First-principles data

With transition-state theory on r2SCAN+rVV10 (no better than guessing on published processes), we obtain for the initial uptake of methoxo(methyl)bis(methylcyclopentadienyl)hafnium with no inhibitor on bare Cu(111) vs. hydroxylated monoclinic ZrO2(-111) (4.5 bridging OH nm⁻²) (precursor pressure at the surface 10 Pa) (remark: this method missed its lab check on sticking probabilities; first steps on ideal surfaces, not a film's selectivity; the limits are for a further step that takes 1 s or no time; this approach missed its lab check on selectivity; uptake on Cu(111) may be too high) a lower limit of log10 of the uptake-rate ratio Cu(111)/ZrO2 at 150 °C of -5.3, a lower limit of log10 of the uptake-rate ratio Cu(111)/ZrO2 at 250 °C of -5.9, a lower limit of log10 of the uptake-rate ratio Cu(111)/ZrO2 at 350 °C of -5.7, an upper limit of the log10 uptake-rate ratio Cu(111)/ZrO2 at 150 °C of -0.1, an upper limit of the log10 uptake-rate ratio Cu(111)/ZrO2 at 250 °C of -0.9 and an upper limit of the log10 uptake-rate ratio Cu(111)/ZrO2 at 350 °C of -1.5.